PBEsol gives LaCa<sub>2</sub>GeN (P4/mmm, No. 123) an average volume per atom of 22.5 Å3/atom.
HSEsol predicts that NbTaTe<sub>4</sub> (P3m1, No. 156) (SL with (m, n) = (4, 4)) has a density of states within about 0.4 eV of the Fermi energy of 0.620 states/eV per atom.
rVV10 gives a sheet of BSe (two layers, turned 180°, Se over Se) an adhesion energy between the two layers of 0.260 J/m².
rVV10 gives an isolated sheet of SiP (bilayer, 180° twist, P on top of Si) a computed smallest direct gap of 1.950 eV.
PET-OMAD-S (machine-learned potential) gives KNaCu2Se2 (P-3m1) an elastic modulus C<sub>44</sub> of 15.98 GPa, a largest normal-mode wavenumber at the simulation cell's Brillouin-zone center of 205.0 1/cm, a Poisson's ratio (Voigt–Reuss–Hill average) of 0.261, a v<sub>L</sub> (polycrystal) of 4.020 km s⁻¹, a v<sub>t</sub> (polycrystal) of 2.287 km s⁻¹ and a θ<sub>D</sub> from elastic constants of 272.1 K.
r2SCAN+D3(BJ) predicts that an isolated sheet of SnAsSe<sub>3</sub> (bilayer, 180° twist, Se above subsurface Se) has a unit cell dimension a of 3.848 Å, a mean nearest-neighbor separation of 2.702 Å, a thickness between the outermost atoms of 16.12 Å and a centre-to-centre interlayer spacing of 9.513 Å.
RPA@PBEsol predicts that Ni2Cu (P-3m1) (remark: doubtful: it includes the strain energy of another functional's geometry) has a formation energy per atom of -0.01 eV per atom.
MACE-MPA-0 (machine-learned potential) predicts that CuMgAg<sub>2</sub>Sc<sub>4</sub> (Amm2, No. 38) (SL with (m, n) = (1, 1)) has an average volume per atom of 20.1 Å3/atom.